r2SCAN meta-GGA gives MgAs2O6 (P-31m, No. 162) (-2.4% strain along [11-20], no Poisson relaxation) (remark: doubtful: two programs disagree under PBEsol) a ΔE vs. the undeformed cell of 7.148 meV per atom. DFT (PBEsol) predicts that CdZn3Se4 (R3m, No. 160) ((11-20) plane strained biaxially by +1.2%) has a ΔE vs. the undeformed cell of 2.299 meV per atom and an average in-plane stress (σxx + σyy)/2 (tensile > 0) of 1.288 GPa.